{"compound": "InAl4AsSb4", "space_group": "I-4", "system": "at 1 GPa", "method": "r2SCAN meta-GGA", "hole effective mass (harmonic mean over directions) [m₀]": 0.202, "GH [GPa]": 32.45, "Young's modulus E in the Hill approximation [GPa]": 82.68, "second-order elastic constant C11 [GPa]": 97.67, "second-order elastic constant C12 [GPa]": 39.04}